First-principles data

Cs2AuAs (Cmcm) | rSCAN | formation energy -0.57 eV per atom
Ge13C (I-4m2) | vdW-DF2 | formation energy 0.20 eV per atom
AlZrSiN (P63mc) | DFT-LDA (remark: doubtful: it includes the strain energy of another functional's geometry) | formation energy -0.62 eV per atom
AgCu (Pm-3m) | PBEsol+SOC | formation energy 0.11 eV per atom
PbZn3Se2Te2 (Amm2) | BLYP (remark: doubtful: it includes the strain energy of another functional's geometry) | formation energy -0.50 eV per atom
Y2MoWO8 (C2) | DFT (PBEsol) | formation energy -2.76 eV per atom
PbSnSSe (C2/m) | DFT-LDA | formation energy -0.49 eV per atom
TiCu2Pt2 (I4/mmm) | r2SCAN+rVV10 | formation energy -0.30 eV per atom
YAgTe2 (P3m1) | SCAN+rVV10 | formation energy -1.00 eV per atom
Ba2CN2F2 (P-3m1) | r2SCAN meta-GGA | formation energy -2.37 eV per atom
Ta2IrAl3 (P63/mmc) | rev-vdW-DF2 | formation energy -0.56 eV per atom
ZnTiO3 (Cmc21) | HSE06 hybrid DFT (remark: doubtful: it includes the strain energy of another functional's geometry) | formation energy -2.47 eV per atom [observed: ZnTiO3 (R-3): formation enthalpy -309.1 kcal/mol (298 K)]
YZn3As3 (P63/mmc) | SevenNet-0 (machine-learned potential) | formation energy -0.54 eV per atom
LaOsSi3 (I4mm) | MACE-MPA-0 (machine-learned potential) | formation energy -0.67 eV per atom
TaTiN2 (Pmc21) | OFR2 | formation energy -1.22 eV per atom
Au2Al (P63/mmc) | DFT (PBEsol) | formation energy -0.24 eV per atom [observed: Au2Al (phase not stated): formation enthalpy -25 kcal/mol (298 K)]
SrAl4 (I4/mmm) | SevenNet-l3i5 (machine-learned potential) | formation energy -0.07 eV per atom
ScCu5 (P6/mmm) | HSE06 hybrid DFT | formation energy -0.11 eV per atom
Sn2SiC (P3m1) | DFT (PBEsol) | formation energy 0.42 eV per atom
NaAgPtF6 (P312) | r2SCAN-L | formation energy -1.75 eV per atom
chalcopyrite LISe | HSE06 hybrid DFT | formation energy -1.01 eV per atom
In4Al3N2Sb5 (R3m) | r2SCAN meta-GGA | formation energy 0.05 eV per atom
ZrTa3C4 (Pm-3m) | r2SCAN meta-GGA | formation energy -0.82 eV per atom
CsKS2 (Imm2) | DFT (PBEsol) | formation energy -0.96 eV per atom